With r2SCAN, we obtain for the Cu(i)–Y(Hf) center in baddeleyite-type HfO2 (defect charge of +2) (remark: such values missed their lab check) an initial-state O 1s BE shift vs. pristine bulk (one atom at 3.1 Å from the defect center, lower-valued of 2 distinct environments there) of 0.46 eV, an initial-state ΔEB(O 1s) w.r.t. perfect crystal (avg. of 2 atoms at r = 3.1 Å from defect center, higher-valued of 2 site types at this r) of 1.81 eV, a defect-induced change in the 1s binding energy of one oxygen atom 3.4 Å from the center of the defect (initial-state model, relative to the perfect crystal) of 0.21 eV, a defect-induced change in the 1s binding energy of one oxygen atom 3.6 Å from the center of the defect (initial-state model, relative to the perfect crystal) of 0.12 eV, a defect-induced change in the 1s binding energy of one oxygen atom 4.1 Å from the center of the defect (initial-state model, relative to the perfect crystal) of 0.67 eV and a defect-induced change in the 1s binding energy of one oxygen atom 4.7 Å from the center of the defect (initial-state model, relative to the perfect crystal) of 0.64 eV.

With DD-r2SCAN, we obtain for the V(Ge)–As(Ge) center in diamond-cubic Ge (overall spin moment 1 μB when the defect charge is -2, 0 μB when it is -3) (remark: less sure for a partly filled level; depends on the cell's size; such values missed their lab check) an emission FWHM at 0 K for hole capture in charge state -3 of 0.05 eV.

Calculations on an ordered monolayer of the sulfonic acid C6H6O3S (R-SO3H → RSO3* + H*, R = phenyl, H* on a surface anion) on rutile TiO2, clean (110) surface (2.61 molecules per square nanometre, with 1 in the computational cell) with rev-vdW-DF2 (remark: this kind of calculation missed its lab check; sensitive to the slab's thickness; such tilts were far too large) yield a cant angle of the chains from the surface normal of 52 deg.

With LAK on r2SCAN geometries, we obtain for an In atom (bonded to 5 O; to 6 O without the defect; 2.17 Å from the defect) at an O vacancy (charge +2; the missing O was bonded to 4 In; nearest metals In at 2.2 Å, In at 2.4 Å, In at 2.5 Å, In at 2.7 Å and In at 3.6 Å) in amorphous InGaZnO_x (In/Ga/Zn molar ratio 4/1/1) (remark: such values missed their lab check, which had only other elements; a learned potential made the glass) a ¹¹⁵In quadrupolar coupling constant C_Q of 298 MHz.

Calculations on an In atom (neighbours O at 2.06, 2.07, 2.12, 2.12 and 2.40 Å; nearest metal Ga at 3.17 Å; 3.98 Å from the defect) at an O vacancy with one H 2.4 Å away (charge 0; as H on metal; the missing O was bonded to 3 In and 1 Ga; the metals nearest to the vacant site are Ga at 1.6 Å, In at 2.3 Å, In at 2.5 Å, In at 3.6 Å and Ga at 3.8 Å) in amorphous InGaZnO_x (In/Ga/Zn molar ratio 3/1/1) with LAK on r2SCAN geometries (remark: a learned potential made the glass; it may ionize in a larger cell; this form is never the stable one in HSE06) yield an integrated s spin density within the atom's PAW sphere of 0.004 electrons, a np↑ − np↓ within the atomic PAW sphere of 0.002 electrons and a l = 2 spin population in the atom's PAW augmentation sphere of 0.000 electrons.

Calculations on the reaction Ru(CH3)Cp(CO)2* → Ru(CH2)Cp(CO)2* + H* on Ru(0001) precovered with 1.9 (Cp) per nm² (lateral cell area: 1.59 nm²) with rev-vdW-DF2 (remark: this method missed its lab check on clean surfaces' barriers) yield a forward barrier Ea,fwd, referenced to the adsorbed reactant of 0.56 eV and a transition-state energy relative to the gas-phase reactant of -2.31 eV.

Calculations on the vapor-phase ligand metathesis of RhF6 with In(CH3)3 giving Rh(CH3)F5 and In(CH3)2F with PW6B95-D3(BJ)//ωB97X-D3(BJ) (remark: not checked against measurements; a species has a lower, rearranged form; a species is a high-lying quartet, not what would really form) yield a ΔrH(298 K) of -200.4 kJ/mol.

Calculations on wurtzite ZnO co-doped with Li (16.7% of cation sites) and Sc (16.7% of cation sites) (fully relaxed, one Zn32Li8Sc8O48 SQS, uniform switching through the layered hexagonal (P6_3/mmc) structure) with r2SCAN+rVV10 (remark: this method missed its lab check; real films switch at far lower fields) yield a theoretical intrinsic coercivity from the steepest slope of the polarization-reversal path, forward of 5.1 MV/cm and an intrinsic coercive field from max. dE/dP along the path, backward switching of 3.9 MV/cm.

With r2SCAN, we obtain for Pd at the Mo(110)/TaN(0001) coincidence interface with Ta-terminated WC-type TaN (one solute atom per 1.05 nm², with TaN strained 1.4% and -0.7% to fit a 15:14 surface-cell match at 0.4° rotation) (remark: not checked against measurements; an idealized interface, with no sites tried inside the TaN) an E_seg at the most favorable segregation site, relative to a substitutional site in bulk Mo (negative if bound) of -0.72 eV.

With HSE06 on r2SCAN geometries, we obtain for a Ga atom (bonded to 5 O at 1.86 to 2.03 Å) in amorphous InGaZnO_x (In/Ga/Zn molar ratio 1/4/1) (defect-free quenched configuration #3) (remark: such values missed their lab check; a learned potential made the glass; the sign means little, as η is near 1) a ⁷¹Ga quadrupole coupling constant (C_Q) of -9.5 MHz.

With LC-ωPBE-D3(BJ)/SMD//B3LYP-D4, we obtain for the aqueous cleavage of the Si-Ge bond of Si(OH)3-Ge(GeH3)3 (a cluster model of SiGe) by water (3 further explicit waters, in pure water, associative path) (remark: this method missed its lab check; ωB97M-V's barriers for Ge and SiGe are far above those from measured etch rates) a Gibbs free energy barrier at 25 °C (largest rise from the reactants or any preceding minimum) of 85.1 kJ/mol and a log₁₀(k_TST/s⁻¹) per bond (pure H₂O, 25 °C) of -2.1.

Calculations on the etch reaction MnCl2(s) + 2 PEt3(g) → MnCl2(PEt3)2(g) of bulk MnCl2 (R-3m) with rev-vdW-DF2//r2SCAN+rVV10 (remark: only r2SCAN+rVV10 has a lab check's verdict) yield a net reaction energy per atom removed of -0.38 eV.

With PBEsol, we obtain for randomly placed Sn atoms on Al sites in CuAl2 (I4/mcm) (Al-site fraction 18%, overall site fraction 11.9/100) an atomic RMSD from ideal lattice sites of 0.10 angstrom and a largest principal strain against the equal-volume perfect lattice in any cell, good to 2 points of 1.3 %.

With PBEsol, we obtain for diffusion of the pair of substitutional C and a vacancy on Si sites in bulk MnP-type NiSi (remark: not checked against measurements) a barrier to migration of 0.91 eV.

Calculations on Ca/O co-substituted B1-AlN (Ca on 2.08% of cation sites, O on 2.08% of anion sites) (zero external stress, random alloy modelled by one Al47CaN47O SQS) with r2SCAN+rVV10 yield an O effective coordination number of 5.4 and a mean bond length of oxygen atoms of 2.067 angstrom.

Calculations on an antiparallel bilayer of Bi2Te3 sliding from AbCaB CbAcB to AbCaB AcBaC stacking (stacking order: bottom → top, anions: uppercase) with LDA (remark: not checked against measurements; the LDA lacks long-range dispersion) yield an interlayer BE of 17.48 meV Å⁻².